monoclinic InVN₂Cl₂ (space group #8) (-1% isotropic strain within the (100) plane) was studied in PBE+D3(BJ), where its maximum distance from N to its first-shell neighbors equals 2.135 angstrom and its out-of-plane strain normal to (100) equals 0.741 %.
orthorhombic Ta₃CN₂ (space group #38) ([010] axis strained uniaxially by +1.5%) was studied in DFT (PBEsol), where its maximum distance from N to its first-shell neighbors equals 2.192 angstrom and its avg. transverse strain ε_T equals -0.389 %.